the Σ5 (210)[001] symmetric tilt GB in CsCl-type NiAl with Mn on Ni sites (2.73 solute atoms per nm²) was studied in GGA-PBEsol, where its μ(Mn solute) equals 2.93 Bohr magnetons.